r2SCAN+rVV10//rev-vdW-DF2 run on CH3CH2O* on Ir(111) at an EtCp precoverage of 1.9 nm⁻², periodic surface cell of 1.61 square nanometres (remark: the same calculation in rev-vdW-DF2 missed its lab check on clean surfaces) finished: formation energy (against CH4(g), H2O(g) and H2(g)) = 1.57 eV